DFT results

ordered Cd$_{0.5}$Zn$_{0.5}$Cl$_{2}$, nanosheet, biaxial in-plane strain ε = +0.5% by r2SCAN meta-GGA -> ionization energy 8.30 eV
In2S3, sheet by DFT-LDA -> ionization energy 6.08 eV
AgBr, sheet by HSE06 hybrid DFT -> ionization energy 7.19 eV
GaSe, sheet by r2SCAN meta-GGA -> ionization energy 6.04 eV
GeSe, sheet, on the lattice of SnSe by RPBE -> ionization energy 5.23 eV
BiSb$_{5}$Te$_{9}$, nanosheet, uniaxially strained in-plane by +2%, normal to a shortest lattice vector by DFT (PBE) -> ionization energy 5.11 eV
WMoS4, sheet by DFT (PBE) -> ionization energy 5.81 eV
CdCl2, sheet by PBE+U -> ionization energy 8.04 eV
manganese bromide, nanosheet, biaxial in-plane strain ε = +1.5% by r2SCAN meta-GGA -> ionization energy 6.63 eV
GeSSe, nanosheet, in the HfSSe lattice by HSE06 hybrid DFT (remark: doubtful) -> ionization energy 7.02 eV
GeSb$_{2}$S$_{4}$, nanosheet by HSEsol (remark: doubtful) -> ionization energy 5.31 eV
Pb$_{3}$CaI$_{8}$, nanosheet, biaxial in-plane strain ε = +1.5% by r2SCAN+rVV10 -> ionization energy 6.71 eV